DFT results

According to r2SCAN+rVV10, a freestanding (001)-oriented HfO2 thin film 6 cation layers thick, cut from the ferroelectric orthorhombic Pca2_1 phase (polar axis ∥ c, NH3 coverage of 2 per 26 Å² cell on each face, face signs from as-cut P) (remark: not checked against measurements; the film left that phase as it relaxed, and what it became depends on the search; rough, as the bare film leaves this phase) has an energy change from the bare film (per NH3 taken up, negative if favorable) of -1.083 eV.